First-principles data

Within optB88-vdW//rev-vdW-DF2, the dissociation of adsorbed NH<sub>3</sub> into adsorbed NH<sub>2</sub> and H on Ru(0001) with 1.9 preadsorbed Cp ligands per nm² (surface cell area 1.59 nm²) (remark: the same calculation in rev-vdW-DF2 missed its lab check on clean surfaces' barriers; the clean surface's cell may differ in width) is found to have an energy of the transition state less that on the clean surface, both relative to the gas of 0.20 eV.

N<sub>2</sub>H<sub>4</sub>* + Cl* → NH<sub>2</sub>NH* + HCl* on Mo(110) (8.9 Cl/nm² precoverage) (surface cell area 1.12 nm²) was studied in r2SCAN+rVV10//rev-vdW-DF2 (remark: the same calculation in rev-vdW-DF2 missed its lab check on clean surfaces' barriers; the barrier may be too high, as the path starts above the reactants' lowest state; the layer rearranges into a higher form than its reference, and a lower one may exist; it binds differently on the clean surface; the clean surface's value is doubtful), where its energy of the transition state less that on the clean surface, both relative to the gas equals 1.51 eV.